Simulation summary

When Cd2Zn3Te2Se3 (Cm) is calculated with HSE06, the computed E_gap is 0.86 eV.